First-principles data

compound & system & method & remark & result \\
\hline
*HCOOH → *COOH + *H on CH$_2$CHCH$_2$*-precovered Ru(0001), 2.9 CH$_2$CHCH$_2$* nm⁻² & surface cell area 1.02 nm² & rev-vdW-DF2 & this method missed its lab check on clean surfaces' barriers; any barrier to entering the layer is left out & transition-state energy referenced to the vapor-phase reactant -0.49 eV \\
elementary step CH$_3$CH$_2$I* → C$_2$H$_5$* + I* on Rh(111) precovered with 1.9 cyclopentadienyl groups per nm² & surface cell area 1.57 nm² & RPBE//rev-vdW-DF2 & any barrier to entering the layer is left out & transition-state energy referenced to the vapor-phase reactant 0.66 eV \\
reaction MoH2(EtCp)2* → MoH2(cyclo[C(CHCH3)CHCHCHCH])(EtCp)* + H* on Mo(110) precovered with 9.1 O per nm² & surface cell area 1.75 nm² & optB88-vdW//rev-vdW-DF2 & the same calculation in rev-vdW-DF2 missed its lab check on clean surfaces' barriers & transition-state energy referenced to the vapor-phase reactant -2.97 eV; transition-state destabilization relative to the clean surface, both energies referenced to the gas (positive = less stable) 1.27 eV \\
Ir(CH$_2$CHCH$_2$)(CO)$_3$* dissociation to Ir(CH$_2$CHCH$_2$)(CO)$_2$* + CO* on CO-precovered Ir(211) (7.7 CO nm⁻²) & surface cell area 1.82 nm² & optB88-vdW//rev-vdW-DF2 & the same calculation in rev-vdW-DF2 missed its lab check on clean surfaces' barriers & transition-state energy referenced to the vapor-phase reactant -2.47 eV \\